Simulation summary

When V_{Si}^0 in TaRuSi (space group Ima2) (Wyckoff position 4b (0.25, 0.03, 0.58), in the Si-rich limit) is calculated with DFT-r2SCAN, the formation energy E_f is 2.19 eV. We ran DFT-r2SCAN on a (001) slab of Ta3AlC (space group Cmcm) (top layer Ta, then C) and found that its work function φ is 4.18 eV.